| Formula | Symmetry | lab value | Theory | Result |
|---|---|---|---|---|
| CaIn₂P₂ | R3̄m, #166 | - | HSE06 | computed least direct gap 1.17 eV |
| Li4NCl | R-3m | - | r²SCANh | computed least direct gap 3.15 eV; density 1.73 g/cm³; energy above competing phases -7 meV/atom |
| BaSrTiO₄ | P2₁, #4 | - | HSE06 | computed least direct gap 5.18 eV |
| TlCdClF₂ | P4mm, #99 | - | rev-vdW-DF2 | computed least direct gap 3.38 eV |
| Cs₂ThBr₆ | Fm3̄m, #225 | - | HSEsol | computed least direct gap 5.30 eV; computed band gap with spin-orbit coupling 5.13 eV; density 4.62 g/cm³; energy above competing phases -62 meV/atom |
| Mg₃ZnS₄ | P2/m, #10 | - | r²SCANh | computed least direct gap 3.71 eV; density 3.05 g/cm³; energy above competing phases 70 meV/atom |
| Bi2Se3 | P-3m1 | Bi2Se3 (R-3m): density = 7500 kg/m³; Bi2Se3 (rhombohedral, R-3m): band gap = 0.3 eV (single crystal) | HSE06+D3 | computed least direct gap 0.77 eV; density 7.79 g/cm³ |
| Si₂N₂H₃Cl₁₃ | P1, #1 | - | r²SCAN+rVV10 | computed least direct gap 2.83 eV |
| ThCl₂F₂ | I4₁/amd, #141 | - | HSE06 | computed least direct gap 5.94 eV |
| Ca4SiSBr2 | Imma | - | HSE06 | computed least direct gap 0.51 eV |
| kyawthuite (bismuth antimonate) | - | - | r²SCANh | computed least direct gap 4.37 eV; computed band gap with spin-orbit coupling 4.11 eV; density 8.40 g/cm³; energy above competing phases -78 meV/atom |
| PdTe₂Cl₆ | P1̄, #2 | - | optB86b-vdW | computed least direct gap 1.73 eV |
| Ca₃BiCl₃ | Pm3̄m, #221 | - | PBE | computed least direct gap 1.80 eV |
| HfTiN2Cl2 | Pmm2 | - | HSE06 | computed least direct gap 2.02 eV |
| Na2MoCl4 | P4/mmm | - | r²SCAN+rVV10 | computed least direct gap 2.00 eV |
| lanthanum yttriate (LaYO₃) | Cm, #8 | - | HSE06 | computed least direct gap 5.29 eV |
| Na2OsO4 | P-62m | - | r2SCAN | computed least direct gap 0.66 eV |
| Cu2SnS3 | C222 | - | HSE06 | computed least direct gap 0.59 eV |
| kesterite-type CZSiS | - | Cu2ZnSiS4 (wurtz-stannite, Pmn21): smallest direct gap = 3.48 eV (single crystal, E parallel to c, extrapolated to 0 K, piezoreflectance); Cu2ZnSiS4 (β, orthorhombic): density = 3.981 g/cm³ (180 K, X-ray density) | HSE06 | computed least direct gap 2.98 eV; density 3.95 g/cm³; energy above competing phases -26 meV/atom |
| minrecordite CaZn(CO₃)₂ | - | - | HSE06 | computed least direct gap 7.12 eV |
| RbAuCl₂ | C2/m, #12 | - | HSE06 | computed least direct gap 5.02 eV |
| AgSn₂IrS₆ | C2/m, #12 | - | HSE06 | computed least direct gap 1.41 eV |
| AcCuMgSe₃ | Cmcm, #63 | - | HSE06 | computed least direct gap 2.30 eV; density 6.66 g/cm³ |
| Ba₃Fe₃O₇ | P4/mmm, #123 | - | r²SCAN+U | computed least direct gap 1.26 eV |